Calculated properties

Calculations on Ti₂VN₃ in #164 with DFT-r2SCAN yield a magnetic moment of 0.00 μB per atom.
With HSE06 with spin-orbit coupling, we obtain for Cs₄Ba₃Bi(CO₃)₄SeF₃ in #6 a band gap with spin-orbit coupling in HSE06 of 0.49 eV, a spin splitting at the valence edge in HSE06 of 220 meV, a linear coefficient of the valence edge's spin splitting in HSE06 of 4.53 eV Å, a share of Rashba's pattern in the valence edge's spins in HSE06 of 49 %, a share of the valence edge's spins on one axis in HSE06 of 100 % and an overall share of the valence edge's spins on one axis in HSE06 of 100 %.
With DFT-r2SCAN, we obtain for ScCr2Nb3O12 in P2/c a density of 5.22 g/cm³, an energy above competing phases of 0 meV/atom and a cohesive energy of 6.51 eV/atom.
With DFT-r2SCAN, we obtain for Al5BO5 in R3 a volume of 12.6 Å³ per atom.